Calculations on the reaction In-O + H2S → In-SH + H-O of one molecule with one In-O bond in InGaZnO4 (amorphous) (at one 2.19 Å bond picked as typical, with the attacked In bonded to 6 O, and the leaving O to 4 In at angles of 108°, 112° and 139° to the bond) with r2SCAN+rVV10 (remark: a learned potential made the glass; other bonds change too) yield a ZPE(pre-reaction complex) − ZPE(free molecule) − ZPE(empty glass) of 0.13 eV.
Calculations on the reaction P-O + CH3OH → P-OCH3 + H-O of one molecule with one P-O bond in Si28B6P4O75 model of BPSG with three B and two P for every 14 Si (at one 1.58 Å bond picked for a low transition state, with the attacked P bonded to 4 O, and the leaving O to 1 P and 1 Si at an angle of 137° to the bond) with r2SCAN+rVV10 (remark: the glass is a bond-switching model) yield a ZPE(pre-reaction complex) − ZPE(free molecule) − ZPE(empty glass) of 0.07 eV and a zero-point energy correction to the reaction energy (relative to the free gas and the empty glass) of 0.07 eV.